LAK with a full core hole on r2SCAN geometries run on amorphous InGaZnO4, O atom (neighbours Zn at 1.99 Å (which has 4 O), In at 2.01 Å (5 O), In at 2.18 Å (6 O); 3.32 Å from the defect) at an O vacancy (charge 0; the missing O was bonded to 1 In and 3 Zn; nearest metals Zn at 1.6 Å, In at 1.7 Å, Zn at 1.8 Å, Zn at 2.8 Å and Zn at 3.3 Å) (remark: such values missed their lab check; a learned potential made the glass; includes a lasting rearrangement of the glass) finished: shift of the onset of the O K-edge absorption (relative to the same atom without the defect) = -0.89 eV, shift of the centroid of the O K-edge absorption (relative to the same atom without the defect) = 0.17 eV